DFT results

amorphous AlF3, ligand transfer F* + AlH(CH3)2 → H* + AlF(CH3)2, which hands H to a top Al atom (originally bonded to 5 F), 1.39 nm² cell / r2SCAN+rVV10 (remark: one site of one small amorphous model) / length of the H–Al bond formed in the reaction, in the product geometry 1.55 angstrom